[r2SCAN ΔSCF on r2SCAN+rVV10 geometries] β-Si3N4(0001) surface with 6.0 NH2 and 6.0 NH groups per nm², surface N atom (bonded to 2 H and Si, and to Hf of the adsorbate; donating 2 H bonds to N; level with the adsorbate-free surface's top heavy atom) beside intact adsorbed HfBr4, coverage 0.67 per nm² (remark: its lab check passed, but had no case like this): N 1s core-level binding energy (CLBE, from the surface's pre-adsorption vacuum level, aligned to one measured peak) = 402.80 eV, XPS chemical shift of N 1s from the substrate component = 2.38 eV, initial-state component of the N 1s binding energy shift with respect to the substrate line = 2.02 eV, N 1s final-state shift vs. the substrate line = 0.36 eV